Task: estimate the r²SCAN+rVV10 result for a surface Mo atom (bonded to 10 Mo, and to 2 N and Mo of the adsorbate; 0.2 Å above the adsorbate-free surface's top heavy atom) beside reacted Mo(NtBu)2(NMe2)2 (split into C10H24MoN3 (on Mo) and C2H6N (on Mo)) on pristine molybdenum (110) substrate (θ = 0.65 nm⁻²) (remark: other products may be lower).
Answer: min. Mo-Mo bond distance 2.72 Å, Mo-Mo bond length (max) 3.26 Å, shortest Mo(surface)–N(adsorbate) bond length 2.40 Å, d_max(Mo–N_ads) 2.45 Å and Mo–Mo(adsorbate) bond length 2.70 Å